Computed values

1. SrSc2O4 (strontium scandate) (Fd-3m), point defect Sn_Sc, 1 out of 8: DFT-LDA calculated width of the largest electronic gap close to EF 2.237 eV, calculated electronic gap between occupied and empty levels 0.000 eV